DFT results

compound; system; theory; remark; segregation energy at the most stable site, relative to a substitutional site in bulk Ir (negative = favorable segregation) [eV]
Pt solute atom at the [1-10]-axis Σ11 symmetric tilt CSL boundary on the (113) plane of fcc Ir; Γ = 1/0.86 atoms/nm²; RPBE; the same calculation in r2SCAN missed its lab check; -0.17